First-principles data

Crystal  Space group  System  Functional  Remark  Result
β-Si3N4(0001) terminated with 6.0 NH2 and 6.0 NH groups per nm²  -  reaction N-H* + SiH3(NiPr2) → N-SiH3* + HNiPr2 (first ligand exchange), 1.50 nm² slab cell  rev-vdW-DF2//r2SCAN+rVV10  not checked against measurements  adsorption energy before reaction (negative if bound) -0.46 eV; reaction energy (from the separated reactants to the separated products) -0.40 eV; reaction energy (from the separated reactants to the adsorbed products, before desorption) -0.61 eV; desorption energy of the gaseous product 0.21 eV
bare W(110) surface  -  HfCl4 adsorbed on a full inhibitor layer of CF3COOH (bound by CF3COOH → C2OF3* + O* + ½ H2; 3.4 per nm²), less one molecule per cell,, cell footprint 1.48 nm², gas pressure set to 10 Pa  transition-state theory on rev-vdW-DF2//r2SCAN+rVV10  not checked against measurements; with estimated vibrations  log10 of the equilibrium fractional coverage by the intact molecule, ignoring reactions (250 °C) -3.8
e + Mo(CO)2(NO) → NO + Mo(CO)2+ + 2e (dissociative ionization, gas phase)  -  -  B2GP-PLYP-D3(BJ)//ωB97X-D3(BJ)  not checked against measurements; spin-contaminated  thermochemical threshold energy at 0 K 9.70 eV
lone molybdenum adatom on suspended monolayer 1H-WS2 with one oxygen dopant replacing an S atom of the upper face  -  at the global minimum of the potential energy surface  r2SCAN+rVV10  a lower state that displaces an atom of the sheet isn't counted  height above the sheet's mid-plane -1.56 Å; Bader charge of Mo 0.97 e; Hirshfeld moment of Mo 0.00 μB; net spin moment 0 μB; shortest Mo-W distance 2.21 Å; shortest Mo-S distance 2.27 Å
gas-phase dissociation RhCp(thf)⁺ → RhCp + THF⁺  -  thf: tetrahydrofuran  ωB97M-V//ωB97X-D3(BJ)  not checked against measurements  dissociation energy at 0 K 4.42 eV
near-interfacial V_O in model 2 of an amorphous SiO2/InGaZnO4 bilayer, both layers amorphous  -  distance to interface 1 = 0.4 Å, in a-SiO2, nearest neighbors 2 × In, 1 × Si  DFT-HSE06  one site in one model; a metastable level; includes a wider rearrangement of the stack; this method missed its lab check; includes rebonding  vertical level above valence band of amorphous InGaZnO4 (charge +1 to 0) 2.98 eV; relaxation energy after the vertical transition (charge +1 to 0) 1.59 eV; vertical level above valence band of amorphous InGaZnO4 (charge 0 to +1) 0.12 eV; relaxation energy after the vertical transition (charge 0 to +1) 1.26 eV; mass-weighted displacement ΔQ between the charge states (+1/0) 9.2 amu^½ Å
amorphous oxide with a metal composition of In:Ga:Zn = 1:1:2  -  O atom (bonded to 2 Ga and 1 Zn; 3.73 Å from the defect) at interstitial H (charge -1; as H on metal; nearest metals Ga at 1.6 Å, Zn at 2.1 Å, Ga at 2.6 Å, Zn at 2.7 Å and Ga at 3.1 Å)  HSE06 on r2SCAN geometries  such values missed their lab check; a learned potential made the glass; usually not the lowest form at this charge  quadrupole coupling C_Q of ¹⁷O 5.60 MHz
Y2Ni2Ga  Immm  r2SCAN structure, axes a < b < c  DFT-HSE06  -  ballistic conductance per area (across the (111) plane) 0.519 ×10¹⁵ S/m²